HSE06+D3 gives BrCl2I (space group P-1, No. 2) a maximum first-shell bond length around bromine of 2.497 Å.

r²SCAN+rVV10 gives tungsten oxytribromide (space group C2/m, No. 12) (uniaxial strain ∥ [100]: -1%) a maximum first-shell bond length around bromine of 2.640 Å.

r2SCAN meta-GGA gives the cesium potassium indium bromide Cs2KInBr4 (space group P2/m, No. 10) (at 6 gigapascals) a maximum first-shell bond length around bromine of 3.400 Å and a volumetric strain of -22.35 %.

r²SCAN+D3(BJ) gives NbTe2Br2 (space group P-1) (+4.5% biaxial strain in the (001) plane) a maximum first-shell bond length around bromine of 2.897 Å and a strain perpendicular to the (001) plane of -3.092 %.